Simulation summary

mercury (Im-3m) | DFT-PBEsol | mean density of states in a window of roughly ±0.2 eV centred on E<sub>F</sub>: 0.209 states/eV per atom | average Fermi velocity: 9.723 10⁵ m/s
cupric oxide (P4<sub>2</sub>/mmc), (101)-oriented surface, 7.7 Å film | PBE+U | mean density of states in a window of roughly ±0.2 eV centred on E<sub>F</sub>: 0.635 states/eV per atom
cubic vanadium carbide | DFT-PBEsol | mean density of states in a window of roughly ±0.2 eV centred on E<sub>F</sub>: 0.551 states/eV per atom | average Fermi velocity: 4.747 10⁵ m/s
GaTi<sub>2</sub> (P6<sub>3</sub>/mmc), (11-20)-oriented surface, 9.0 Å film | DFT-PBEsol | mean density of states in a window of roughly ±0.2 eV centred on E<sub>F</sub>: 1.366 states/eV per atom
Pd5Cu2 (C2/m), (100) surface, 10.9 Å film | DFT-PBEsol | mean density of states in a window of roughly ±0.2 eV centred on E<sub>F</sub>: 1.348 states/eV per atom
rock salt lanthanum phosphide (Fm-3m) | DFT-r2SCAN (remark: doubtful) | mean density of states in a window of roughly ±0.2 eV centred on E<sub>F</sub>: 0.046 states/eV per atom
STaTe (I-4m2), (001)-oriented surface, 10.4 Å film | vdW-DF2 | mean density of states in a window of roughly ±0.2 eV centred on E<sub>F</sub>: 0.325 states/eV per atom
Se<sub>4</sub>SnTi (C2/m) | PW91 | mean density of states in a window of roughly ±0.2 eV centred on E<sub>F</sub>: 0.347 states/eV per atom
Zr4C3N (R-3m), (11-20) surface, 8.3 Å film | DFT-r2SCAN | mean density of states in a window of roughly ±0.2 eV centred on E<sub>F</sub>: 0.263 states/eV per atom
NiSi, (001) film, about 8 Å thick, with Ge for the outermost Si | DFT-PBE | mean density of states in a window of roughly ±0.2 eV centred on E<sub>F</sub>: 0.381 states/eV per atom
1T-titanium diselenide (P-3m1) | DFT (LDA) | mean density of states in a window of roughly ±0.2 eV centred on E<sub>F</sub>: 0.341 states/eV per atom | average Fermi velocity: 3.626 10⁵ m/s
D022 ZrAl3 (I4/mmm), (100) surface, 4.0 Å film | DFT (LDA) | mean density of states in a window of roughly ±0.2 eV centred on E<sub>F</sub>: 0.982 states/eV per atom
PtTe (R-3m), (11-20)-oriented surface, 7.9 Å film | WC | mean density of states in a window of roughly ±0.2 eV centred on E<sub>F</sub>: 0.483 states/eV per atom
Al<sub>2</sub>BaIn<sub>2</sub> (Imm2) | DFT-PBEsol | mean density of states in a window of roughly ±0.2 eV centred on E<sub>F</sub>: 0.269 states/eV per atom
MgSr (Pm-3m), (110)-oriented surface, 17.8 Å film | DFT-PBE | mean density of states in a window of roughly ±0.2 eV centred on E<sub>F</sub>: 1.011 states/eV per atom
ordered Hf<sub>0.25</sub>Zr<sub>0.75</sub> (P6<sub>3</sub>/mmc), (0001)-oriented surface, 10.2 Å film | DFT-PBE | mean density of states in a window of roughly ±0.2 eV centred on E<sub>F</sub>: 1.435 states/eV per atom